DFT results

* F2HP [No. 19]: HSE06@PBE calculated band gap 4.2 eV